| Compound | Case | Functional | Remark | Enthalpy minus the summed enthalpies of the isolated reactants, all at 298 K [kJ mol⁻¹] |
|---|---|---|---|---|
| intermediate species in the vapor-phase ligand exchange of Ni(C2H5)Cl with Zn(C2H5)2 producing Ni(C2H5)2 and Zn(C2H5)Cl | on the singlet surface, new bonds made with the old ones still present | ωB97M-V//ωB97X-D3(BJ) | not checked against measurements | -128.7 |
| the reactant complex of the gas-phase oxidative addition Pt(CH3)2(CO) + CH3CH2I → Pt(C2H5)(CH3)2I(CO) | singlet | PW6B95-D3(BJ)//ωB97X-D3(BJ) | not checked against measurements | -74.8 |
| product complex formed when SnCl4 exchanges ligands with Al(N(CH3)2)3 in the gas phase, giving Sn(N(CH3)2)Cl3 and Al(N(CH3)2)2Cl | S = 0 | PW6B95-D3(BJ)//ωB97X-D3(BJ) | not checked against measurements | -195.4 |
| product complex of the gas-phase protolysis Ir(EtCp)(CO)2 + N2H4 → Ir(NH2NH)(CO)2 + EtCpH | singlet; EtCpH: 1-ethylcyclopentadiene | r2SCAN-D4//ωB97X-D3(BJ) | not checked against measurements | 35.6 |
| product complex formed when Ti(CH3)Cl3 exchanges ligands with Al(N(CH3)2)3 in the gas phase, giving Ti(N(CH3)2)(CH3)Cl2 and Al(N(CH3)2)2Cl | S = 0 | r2SCAN-D4//ωB97X-D3(BJ) | not checked against measurements | -163.8 |
| the reactant complex of the gas-phase protolysis Co(tmeda)Cl2 + H2O2 → Co(tmeda)(OOH)Cl + HCl | quartet; tmeda: tetramethylethylenediamine | r2SCAN-D4//ωB97X-D3(BJ) | not checked against measurements | -64.9 |
| gas-phase adduct of W(OH)3Br2 with H2O preceding protonolysis to W(OH)4Br and HBr | spin-1/2 state | PW6B95-D3(BJ)//ωB97X-D3(BJ) | not checked against measurements; strong spin-orbit coupling is left out | -59.8 |
| intermediate of the gas-phase addition MoO2(acac)2 + NH3 → Mo(NH2O)(acac)2(OH) | singlet, whose only reacting bonds are the old H-N and the new N-O; acac: acetylacetonate | PW6B95-D3(BJ)//ωB97X-D3(BJ) | not checked against measurements | 220.0 |
| reactant complex of the gas-phase abstraction Pt(CH3)3Cp + Cl → Pt(CH2)(CH3)2Cp + HCl | spin-1/2 state | ωB97M-V//ωB97X-D3(BJ) | not checked against measurements | -110.8 |
| product complex of the gas-phase ligand exchange Ta((CH3)3CN)(N(CH3)2)3 + SiH(CH3)3 → TaH((CH3)3CN)(N(CH3)2)2 + Si(CH3)3(N(CH3)2) | S = 0 | ωB97M-V//ωB97X-D3(BJ) | not checked against measurements | -12.2 |
| pre-reaction complex of the gas-phase ligand exchange Nb(CH3)3Cl2 + Zn(C2H5)2 → Nb(C2H5)(CH3)3Cl + Zn(C2H5)Cl | S = 0 | r2SCAN-D4//ωB97X-D3(BJ) | not checked against measurements | -20.1 |
| the reactant complex of the gas-phase oxidative addition Rh(EtCp) + SiHCl3 → RhH(SiCl3)(EtCp) | triplet | PW6B95-D3(BJ)//ωB97X-D3(BJ) | not checked against measurements | -76.9 |
| entrance-channel complex of the gas-phase Ru(CO)4 + PH3 → RuH(PH2)(CO)4 oxidative addition | S = 0 | r2SCAN-D4//ωB97X-D3(BJ) | not checked against measurements | -127.4 |
| product complex formed when Nb(N(CH3)2)5 is protonolyzed by CH3OH in the gas phase to Nb(N(CH3)2)4(CH3O) and HN(CH3)2 | S = 0 | r2SCAN-D4//ωB97X-D3(BJ) | not checked against measurements | -103.0 |
| reactant complex of the gas-phase protolysis TaH2Cp2(OH) + H2O → TaHCp2(OH)2 + H2 | S = 0 | r2SCAN-D4//ωB97X-D3(BJ) | not checked against measurements | -41.8 |
| the reactant complex of the gas-phase abstraction Co(tmeda)Cl2 + NH2 → Co(CH3N(CH3)CH2CHN(CH3)CH3)Cl2 + NH3 | triplet; tmeda: tetramethylethylenediamine | PBE0-D3(BJ)//ωB97X-D3(BJ) | not checked against measurements; spin-contaminated | -31.1 |